Within PBEsol on r2SCAN geometries, an Rh atom occupying an Ta site in amorphous Ta₃₉Al₁₄N₄₇ (mean of the per-site values) (remark: not checked against measurements; a learned potential made the glass; some hops don't start from their lowest state; only 2 sites gave a value; sites were chosen for an easy hop of the host's atom) is found to have a binding energy to a neighboring Ta vacancy (positive = attractive) of -0.87 eV and a vacancy-mechanism activation energy referenced to Ta self-diffusion, ΔEm − Eb with Eb positive for attraction of 0.90 eV.